DFT results

amorphous InGaZnO4 of low density (5.24 g/cm³), Ga atom (neighbours O at 1.82, 1.85 and 1.89 Å; nearest metal Zn at 2.71 Å; 1.74 Å from the defect) with the most spin in its sphere at an O vacancy (charge +1; the missing O was bonded to 1 In, 1 Ga and 1 Zn; nearest metals Ga at 1.7 Å, In at 2.2 Å, Zn at 3.0 Å, Zn at 3.4 Å and Zn at 3.8 Å) / HSE06 on r2SCAN geometries (remark: a learned potential made the glass; this form is never the stable one in HSE06) / net s spin on the atom (in its PAW sphere) 0.093 electrons / net p spin on the atom (in its PAW sphere) 0.113 electrons / net d spin on the atom (in its PAW sphere) 0.006 electrons